DFT results

## rhombohedral Sc4AgCu2Al (space group R-3m, #166), neutral point defect Cu_Ag, 32-atom cell, from the pure elements
r²SCAN results
ΔEf: -0.1 eV

## trigonal Zr2Sn3S10 (space group P-3m1, #164), neutral point defect V_Sn (site 1 of 2), 45-atom cell, from the pure elements
rVV10 results
ΔEf: 2.8 eV